Computed values

r2SCAN+rVV10 predicts that Na5In2Ga3O10 in No. 12 has a ρ of 5.40 g/cc, a signed distance to the hull of all other phases (positive above) of 26 meV atom⁻¹ and a cohesive energy per atom of 4.43 eV atom⁻¹. r²SCAN predicts that MgPd2Ga in No. 225 has a ρ of 8.56 g/cc, a signed distance to the hull of all other phases (positive above) of -8 meV atom⁻¹, a cohesive energy per atom of 3.90 eV atom⁻¹ and a total density of states (TDOS) at E_F of 0.37 per eV per atom. r2SCAN+rVV10 predicts that Na2Zn7Sn2As8 in No. 137 has a ρ of 5.33 g/cc, a signed distance to the hull of all other phases (positive above) of 15 meV atom⁻¹ and a cohesive energy per atom of 2.71 eV atom⁻¹. r2SCAN+rVV10 predicts that Ca4Al2Sb2Te3 in R-3m has a ρ of 4.21 g/cc, a signed distance to the hull of all other phases (positive above) of 30 meV atom⁻¹ and a cohesive energy per atom of 3.95 eV atom⁻¹.